Simulation summary

CCSD(T)//PBE0-D3(BJ) predicts that the gas-phase reaction GaCl2(NHEt) → GaCl2(NH2) + C2H4 (remark: not checked against measurements) has a one-step enthalpic barrier at 298 K of 306.1 kJ/mol.
PBE0-D3(BJ)//ωB97X-D3(BJ) gives the gas-phase conversion of TiF4 to TiF3I via protonolysis by HI with release of HF (remark: the same calculation in ωB97M-V missed its lab check on activation energies) a Δ‡H at 298 K (singlet PES, referenced to separated reactants) of 56.1 kJ/mol.